Crystal; Case; Method; Remark; Bader charge of the reacting Mo atom at the transition state [e]; Bader charge of the reacting Cl atom at the transition state [e]
clean Ta(110); "reaction MoCl4* → MoCl3* + Cl* (further dissociation; following MoCl5 → MoCl4* + Cl*; the grafted Mo is bonded to four Ta of the surface), surface supercell of 1.23 nm²"; r2SCAN+rVV10; the starting surface has a lower form; 0.21; -0.72